MgAl₂Te₄ (#82), (100) slab, against: water | band alignment (HSE06, as a correction to r2SCAN+rVV10) (remark: about 0.4 eV more on a face of like energy) | HSE06 driving force for photocatalytic H₂ evolution at pH 7 0.28 eV | lower of the HER and OER driving forces at pH 7 for the most stable facet (HSE06) 0.28 eV
6H-SiC (P63mc), (11-20) surface, atoms: as cut, against: water | band alignment (HSE06, as a correction to r2SCAN+rVV10) | HSE06 driving force for photocatalytic H₂ evolution at pH 7 0.73 eV | HSE06 driving force for water oxidation at pH 7 0.96 eV | lesser of the available HER and OER overpotentials in neutral water at the HSE06 level 0.73 eV
WSiS₄ (#29), (010) slab, against: water | band alignment (HSE06, as a correction to r2SCAN+rVV10) | HSE06 driving force for photocatalytic H₂ evolution at pH 7 0.45 eV | HSE06 driving force for water oxidation at pH 7 0.77 eV | lower of the HER and OER driving forces at pH 7 for the most stable facet (HSE06) 0.45 eV
ZrTiFeNiSb₂ (#24), (102) slab, against: water | band alignment (HSE06, as a correction to r2SCAN+rVV10) | HSE06 driving force for photocatalytic H₂ evolution at pH 7 0.60 eV | HSE06 driving force for water oxidation at pH 7 -0.85 eV | lesser of the available HER and OER overpotentials in neutral water at the HSE06 level -0.85 eV